Simulation summary

* AsB$_{4}$PSb$_{2}$(11$\bar{2}$0) slab (R3m, no. 160), slab thickness = 3.5 Å: DFT-HSE06 ionization energy 5.82 eV
* NiRuSb$_{2}$Ti$_{2}$(110) slab (I$\bar{4}$2d, no. 122), slab thickness = 6.3 Å: HISS ionization energy 4.51 eV